DFT results

## amorphous In2O3, In atom (bonded to 6 O; 3.14 Å from the defect) at an O vacancy (charge +2; the missing O was bonded to 4 In; nearest metals In at 2.3 Å, In at 2.5 Å, In at 2.5 Å, In at 2.6 Å and In at 3.1 Å)
r2SCAN meta-GGA results
remark: such values missed their lab check, which had only other elements; a learned potential made the glass
quadrupole coupling C_Q of ¹¹⁵In: -230 MHz
field-gradient asymmetry η: 0.70

## amorphous InGaZnO4, In atom (bonded to 5 O at 2.11 to 2.26 Å), defect-free, quenched sample 7
r2SCAN meta-GGA results
remark: such values missed their lab check, which had only other elements; a learned potential made the glass
quadrupole coupling C_Q of ¹¹⁵In: -96 MHz
field-gradient asymmetry η: 0.57

## In-Ga-Zn oxide (amorphous, 2:1:1 metal atomic ratio), In atom (bonded to 6 O; 3.76 Å from the defect) at interstitial H (charge -1; as H on metal; nearest metals In at 1.7 Å, Zn at 2.3 Å, Ga at 3.0 Å, In at 3.4 Å and In at 3.4 Å)
HSE06 on r²SCAN geometries results
remark: such values missed their lab check, which had only other elements; a learned potential made the glass; usually not the lowest form at this charge
quadrupole coupling C_Q of ¹¹⁵In: -283 MHz

## amorphous In-Ga oxide (In:Ga = 3:1), In atom (bonded to 6 O at 2.05 to 2.42 Å), defect-free, quenched sample 3
HSE06 on r²SCAN geometries results
remark: such values missed their lab check, which had only other elements; a learned potential made the glass
quadrupole coupling C_Q of ¹¹⁵In: -381 MHz

## In-Ga-Zn oxide (amorphous, 3:2:1 metal atomic ratio), In atom (neighbours O at 2.02, 2.16, 2.19, 2.21 and 2.25 Å; nearest metal Ga at 2.96 Å; 2.54 Å from the defect) at an O vacancy (charge +2; the missing O was bonded to 3 In and 1 Ga; nearest metals In at 2.1 Å, In at 2.5 Å, In at 2.5 Å, Ga at 2.8 Å and Ga at 3.7 Å)
LAK on r²SCAN geometries results
remark: such values missed their lab check, which had only other elements; a learned potential made the glass
quadrupole coupling C_Q of ¹¹⁵In: -325 MHz
field-gradient asymmetry η: 0.31

## In-Ga-Zn oxide (amorphous, 3:1:2 metal atomic ratio), In atom (bonded to 5 O; to 6 O without the defect; 2.40 Å from the defect) at an O vacancy (charge +2; the missing O was bonded to 2 In and 1 Ga; nearest metals In at 2.3 Å, In at 2.4 Å, Ga at 2.6 Å, Zn at 3.4 Å and Ga at 3.5 Å)
HSE06 on r²SCAN geometries results
remark: such values missed their lab check, which had only other elements; a learned potential made the glass
quadrupole coupling C_Q of ¹¹⁵In: -183 MHz

## amorphous In-Ga-Zn oxide (In:Ga:Zn = 3:1:1), In atom (bonded to 6 O; 3.17 Å from the defect) at interstitial H (charge -1; as H on metal; nearest metals Ga at 1.6 Å, Ga at 2.1 Å, Ga at 3.1 Å, In at 3.2 Å and In at 3.2 Å)
LAK on r²SCAN geometries results
remark: such values missed their lab check, which had only other elements; a learned potential made the glass; usually not the lowest form at this charge; the sign means little, as η is near 1
quadrupole coupling C_Q of ¹¹⁵In: -188 MHz

## In-Ga-Zn oxide (amorphous, 4:1:1 metal atomic ratio), In atom (bonded to 5 O; 2.90 Å from the defect) at an O vacancy holding two H (charge +2; as one H on metal and a hydroxyl; the missing O was bonded to 4 In; nearest metals In at 2.1 Å, In at 2.2 Å, In at 2.3 Å, In at 2.7 Å and In at 3.6 Å)
r2SCAN meta-GGA results
remark: such values missed their lab check, which had only other elements; a learned potential made the glass; includes a lasting rearrangement of the glass; the sign means little, as η is near 1
quadrupole coupling C_Q of ¹¹⁵In: 287 MHz
field-gradient asymmetry η: 0.96

## amorphous In-Zn-O with In:Zn = 5:1, In atom (bonded to 5 O; 3.14 Å from the defect) at an O vacancy holding one H (charge +1; as H on metal; the missing O was bonded to 3 In; nearest metals In at 2.1 Å, In at 2.3 Å, In at 2.5 Å, In at 3.1 Å and In at 3.2 Å)
r2SCAN meta-GGA results
remark: such values missed their lab check, which had only other elements; a learned potential made the glass
quadrupole coupling C_Q of ¹¹⁵In: 223 MHz
field-gradient asymmetry η: 0.43

## amorphous In-Zn-O with In:Zn = 2:1, In atom (bonded to 6 O; 3.70 Å from the defect) at an O vacancy (charge 0; the missing O was bonded to 2 In and 2 Zn; nearest metals In at 1.7 Å, Zn at 2.2 Å, In at 2.4 Å, Zn at 2.6 Å and Zn at 3.3 Å)
LAK on r²SCAN geometries results
remark: such values missed their lab check, which had only other elements; a learned potential made the glass
quadrupole coupling C_Q of ¹¹⁵In: -202 MHz

## amorphous In-Ga-Zn oxide (In:Ga:Zn = 5:1:3), In atom (bonded to 5 O at 2.06 to 2.31 Å), defect-free, quenched sample 3
r2SCAN meta-GGA results
remark: such values missed their lab check, which had only other elements; a learned potential made the glass
quadrupole coupling C_Q of ¹¹⁵In: 329 MHz
field-gradient asymmetry η: 0.27

## In-Ga-Zn oxide (amorphous, 5:1:6 metal atomic ratio), In atom (neighbours O at 2.02, 2.05, 2.13 and 2.13 Å; nearest metal Zn at 3.04 Å; 2.29 Å from the defect) at an O vacancy (charge +2; the missing O was bonded to 1 In, 1 Ga and 2 Zn; nearest metals Zn at 2.0 Å, Ga at 2.1 Å, In at 2.3 Å, Zn at 2.8 Å and Zn at 3.0 Å)
HSE06 on r²SCAN geometries results
remark: such values missed their lab check, which had only other elements; a learned potential made the glass
quadrupole coupling C_Q of ¹¹⁵In: 626 MHz
field-gradient asymmetry η: 0.32